{"compound": "monoclinic Sn2Si3GeN8", "space_group": "Pm, monoclinic", "method": "PBEsol", "static εr": 11.2}
{"compound": "hexagonal ordered Sn0.5Ge0.5", "space_group": "P6_3/mmc, hexagonal", "system": "(10-10) slab, 14.2 Å thick film", "method": "r2SCAN", "remark": "doubtful: it includes the strain energy of another functional's geometry", "γ_surf [J m-2]": 0.48}
{"compound": "monoclinic CoP2", "space_group": "P2_1/c, monoclinic", "method": "PBE", "separation of the closest pair of atoms [angstrom]": 2.201}
{"compound": "WSTe", "space_group": "R3m", "system": "sheet, 1 layer", "method": "PET-OMat-S+D3(BJ) (machine-learned potential)", "cleavage energy [J m-2]": 0.61}
{"compound": "monoclinic ordered In0.2Al0.8P", "space_group": "Cm, monoclinic", "method": "HSE06", "computed largest energy gap near the Fermi level [eV]": 1.836, "computed energy gap between occupied and unoccupied states [eV]": 1.836}
{"compound": "orthorhombic ordered Li0.5Na1.5O", "space_group": "Ibam, orthorhombic", "method": "PBE", "volume [Å³ per atom]": 15.2}
{"compound": "orthorhombic ordered Ta1.5Nb1.5Sn", "space_group": "Pmm2, orthorhombic", "method": "PBEsol", "ΔEf [eV/atom]": -0.15}
{"compound": "monoclinic TiSnS4", "space_group": "P2/m, monoclinic", "system": "Nb at the Sn position, site fraction 1/4", "method": "PBE", "density of electronic states g(E) within roughly 0.4 eV on either side of the Fermi level [states/eV per atom]": 0.240}
{"compound": "orthorhombic TiSi", "space_group": "Cmmm, orthorhombic", "system": "(010) slab, 12.5 Å thick film", "method": "revPBE", "density of electronic states g(E) within roughly 0.2 eV on either side of the Fermi level [states/eV per atom]": 0.679}
{"compound": "CuTi2S4", "space_group": "I41/amd", "system": "Sn substituting for Ti, 1 in 8", "method": "PBE", "density of electronic states g(E) within roughly 0.4 eV on either side of the Fermi level [states/eV per atom]": 0.398}
{"compound": "tetragonal HfZrSi2O8", "space_group": "I-4m2, tetragonal", "system": "Ga at the Si position (site 2 of 2), 16.7% Ga-doped", "method": "PBEsol", "lattice parameter a [angstrom]": 6.608, "c-axis lattice parameter [angstrom]": 6.066, "doped-site bond distance d_avg, averaged over the 4 nearest neighbours [angstrom]": 1.797, "volume change per atom [%]": 1.907}
{"compound": "K3RbNa4Te4", "space_group": "P-43m", "method": "PBEsol", "static εr": 7.5}
{"compound": "tetragonal CsAgCl2", "method": "PBEsol", "relative permittivity εr (electronic contribution, averaged over directions)": 3.352, "direction-averaged n(0)": 1.831, "ne − no": -0.050}
{"compound": "Na2SO4", "space_group": "Cmcm", "method": "LDA+U", "hole effective mass mh* harmonically averaged over directions [m0]": 2.857}
{"compound": "MoSi2-type Hf2Cu", "space_group": "I4/mmm", "system": "(001) surface, 5.6 Å film", "method": "r2SCAN", "density of electronic states g(E) within roughly 0.2 eV on either side of the Fermi level [states/eV per atom]": 2.129}
{"compound": "rhombohedral SrAg4SbBi", "space_group": "R3m, rhombohedral", "method": "PBEsol", "lattice parameter a [angstrom]": 4.719, "c-axis lattice parameter [angstrom]": 25.07}
{"compound": "cubic Fe3Ag", "space_group": "Pm-3m, cubic", "method": "AM05", "density of electronic states g(E) within roughly 0.4 eV on either side of the Fermi level [states/eV per atom]": 0.989, "spin polarization around the Fermi energy [%]": -55.59, "maximum local spin moment [μB]": 2.552}
{"compound": "rhombohedral ordered In0.5Al1.5O3", "space_group": "R3, rhombohedral", "method": "PBE", "lattice parameter a [angstrom]": 5.006, "c-axis lattice parameter [angstrom]": 13.46}
{"compound": "Hf2ZrSnSe4Te3S", "system": "2D sheet", "method": "PBEsol", "mean nearest-neighbor separation [angstrom]": 2.671, "thickness d from the bottommost to the topmost atom [angstrom]": 3.388, "lattice parameter a [angstrom]": 7.678, "b-axis lattice constant [angstrom]": 13.33, "mean Zr–neighbor distance (6 nearest neighbors) [angstrom]": 2.736, "mean Sn–neighbor distance (6 nearest neighbors) [angstrom]": 2.832}
{"compound": "rhombohedral GaFe3O6", "space_group": "R3, rhombohedral", "method": "PBEsol", "net magnetization [μB per atom]": 0.70}
{"compound": "Mg2Sn3O8", "space_group": "P63mc", "system": "Li substituting for Mg (6-fold site), 1 in 4", "method": "mBJ", "computed largest energy gap near the Fermi level [eV]": 3.502, "computed energy gap between occupied and unoccupied states [eV]": 0.000}
{"compound": "monoclinic YAgW2O8", "space_group": "C2/m, monoclinic", "method": "r2SCAN", "remark": "doubtful: it includes the strain energy of another functional's geometry", "ΔEf [eV/atom]": -2.48}
{"compound": "CuPt-ordered GaAs0.5Sb0.5", "space_group": "R3m, rhombohedral", "system": "neutral As-on-Ga antisite defect (next to 1 As and 3 Sb), 28 atoms per supercell, pure elements as reference", "method": "PET-OMAD-S (machine-learned potential)", "defect formation enthalpy ΔHf [eV]": 1.29}
{"compound": "tetragonal Si4Ge3C", "space_group": "P-42m, tetragonal", "system": "neutral Ge vacancy (site 2 of 2), -3% biaxial strain in the (001) plane, 32-atom supercell", "method": "PBEsol", "average nearest-neighbor outward relaxation at the defect site [angstrom]": -0.552, "largest displacement of a host atom [angstrom]": 0.609}
{"compound": "rhombohedral HfTiCO", "space_group": "R3m, rhombohedral", "system": "Zr at the Ti position, site fraction 1/7", "method": "PBEsol", "substitution energy E_sub [eV]": 0.00}
{"compound": "MoAlB MAB phase", "system": "(001) slab, 6.2 Å thick film", "method": "vdW-DF", "remark": "doubtful: it includes the strain energy of another functional's geometry", "γ_surf [J m-2]": 2.58}
{"compound": "orthorhombic IrCu2Al3", "space_group": "Cmmm, orthorhombic", "system": "(100) slab, 6.3 Å thick film", "method": "r2SCAN", "density of electronic states g(E) within roughly 0.2 eV on either side of the Fermi level [states/eV per atom]": 0.290}
{"compound": "Ga4TeSe3", "space_group": "P2/m", "system": "sheet, 2 layers", "method": "HSE06@PBE", "computed band-gap energy [eV]": 2.02}
{"compound": "α-Ga2O3", "method": "PBE", "ΔEf [eV/atom]": -1.79, "lab value": "Ga2O3 (C2/m): formation enthalpy = -1079 kJ/mol"}
{"compound": "trigonal ordered Sr0.25Ca0.75Mg2", "space_group": "P3m1, trigonal", "system": "Na at the Ca position (next to 1 Ca, 12 Mg and 3 Sr), site fraction 1/9", "method": "PET-OMat-S (machine-learned potential)", "substitution energy E_sub [eV]": 0.41}
{"compound": "2H-Ge", "system": "(11-20) slab, hydrogen-terminated film, 8.0 Å thick", "method": "PBE", "computed Eg (direct) [eV]": 1.825}
{"compound": "orthorhombic PbSn", "space_group": "Pmma, orthorhombic", "system": "(100) slab, 7.1 Å thick film", "method": "PBE+SOC", "density of electronic states g(E) within roughly 0.2 eV on either side of the Fermi level [states/eV per atom]": 0.486}